{"compound": "bare Cu(100)", "system": "ordered monolayer of the phosphonic acid C4H11O3P (R-PO(OH)2 → RPO3* + H2, R = butyl), 4.51 molecules per nm², 2 per cell", "method": "BEEF-vdW on rev-vdW-DF2 geometries", "remark": "not checked against measurements", "per-molecule reaction energy ΔEr (from the uncoated surface and gaseous reactant, ΔEr < 0 favorable) [eV]": -0.71, "work function of the bare surface [eV]": 4.73}
{"compound": "bare Mo(110)", "system": "ordered monolayer of the carboxylic acid C12H24O3 (R-COOH → RCOO* + ½ H2, R = 11-hydroxyundecyl), 4.09 molecules per nm², 2 per cell", "method": "rev-vdW-DF2", "remark": "not checked against measurements; a carboxylate has bent over, and binds through its carbon too", "per-molecule reaction energy ΔEr (from the uncoated surface and gaseous reactant, ΔEr < 0 favorable) [eV]": -3.24, "monolayer formation energy per unit area from the uncoated surface and the gas (negative if favourable) [eV/nm²]": -13.3}
{"compound": "bare rutile TiO2(110)", "system": "ordered monolayer of the phosphonic acid C8H19O3P (R-PO(OH)2 → RPO3H* + H*, R = octyl, H* on a surface anion), packing density 5.23 molecules/nm², 2 per supercell", "method": "r2SCAN+rVV10 on rev-vdW-DF2 geometries", "remark": "not checked against measurements; sensitive to the slab's thickness; not every molecule is bonded to the surface; protons moved, so the layer isn't quite the equation's product", "per-molecule reaction energy ΔEr (from the uncoated surface and gaseous reactant, ΔEr < 0 favorable) [eV]": -2.67}
{"compound": "pristine (111) face of Cu2O", "system": "ordered monolayer of the carboxylic acid C7H5F9O2 (R-COOH → RCOO* + H*, R = 1H,1H,2H,2H-perfluorohexyl, H* on a surface anion), packing density 3.23 molecules/nm², 1 per supercell", "method": "BEEF-vdW on rev-vdW-DF2 geometries", "remark": "not checked against measurements; a non-stoichiometric surface may be more stable; protons moved, so the layer isn't quite the equation's product; includes a rearrangement of the surface", "per-molecule reaction energy ΔEr (from the uncoated surface and gaseous reactant, ΔEr < 0 favorable) [eV]": -1.83}
{"compound": "β-Si3N4(0001) substrate with 6.0 OH sites/nm² and 6.0 NH sites/nm²", "system": "ordered monolayer of the aminosilane C12H29NSi (O-H* + R-SiMe2(NMe2) → O-SiMe2R* + HNMe2, R = octyl), packing density 2 molecules/nm², 1 per supercell", "method": "optB88-vdW on rev-vdW-DF2 geometries", "remark": "not checked against measurements", "per-molecule reaction energy ΔEr (from the uncoated surface and gaseous reactant, ΔEr < 0 favorable) [eV]": -1.67}
{"compound": "OH-covered (0001) face of α-Al2O3 bearing 15.3 bridging OH groups per square nanometre", "system": "ordered monolayer of the aminosilane C6H17NSi (O-H* + R-SiMe2(NMe2) → O-SiMe2R* + HNMe2, R = ethyl), packing density 2.04 molecules/nm², 2 per supercell", "method": "rev-vdW-DF2", "remark": "not checked against measurements", "per-molecule reaction energy ΔEr (from the uncoated surface and gaseous reactant, ΔEr < 0 favorable) [eV]": -0.58, "monolayer formation energy per unit area from the uncoated surface and the gas (negative if favourable) [eV/nm²]": -1.2}
{"compound": "Si(111), with one H on each top Si atom", "system": "ordered monolayer of the alkene C10H20 (Si-H* + R-CH=CH2 → Si-CH2CH2R*, R = octyl), 3.13 molecules per nm², 2 per cell", "method": "rev-vdW-DF2", "remark": "not checked against measurements", "per-molecule reaction energy ΔEr (from the uncoated surface and gaseous reactant, ΔEr < 0 favorable) [eV]": -1.92, "monolayer formation energy per unit area from the uncoated surface and the gas (negative if favourable) [eV/nm²]": -6.0}
{"compound": "pristine m-HfO2(-111)", "system": "ordered monolayer of the thiol C11H24S (R-SH → RS* + H*, R = undecyl, H* on a surface anion), packing density 4.58 molecules/nm², 2 per supercell", "method": "r2SCAN+rVV10 on rev-vdW-DF2 geometries", "remark": "not checked against measurements; protons moved, so the layer isn't quite the equation's product", "per-molecule reaction energy ΔEr (from the uncoated surface and gaseous reactant, ΔEr < 0 favorable) [eV]": -2.18}